First-principles data

Co3MnSe2S6 (R-3, No. 148) | r2SCAN | bulk modulus B: 97 GPa
Ba2RhZn (P63/mmc, No. 194) | r²SCAN+rVV10 | bulk modulus B: 20 GPa
CuAu-I-type Ga2SbAs | r²SCAN+rVV10 | bulk modulus B: 64 GPa
ZrGeO4 (I41/a) | r2SCAN | bulk modulus B: 228 GPa [experiment: bulk modulus = 238 GPa]
La5Bi2O12 (C2/m, No. 12) | r²SCAN+rVV10 | bulk modulus B: 125 GPa
CaGeWO6 (Pna21, No. 33) | r2SCAN | bulk modulus B: 152 GPa
KLiBa2B12Se2 (C2221) | r2SCAN | bulk modulus B: 74 GPa
Ga2SbSe (P-3m1, No. 164) | r²SCAN+D4 | bulk modulus B: 36 GPa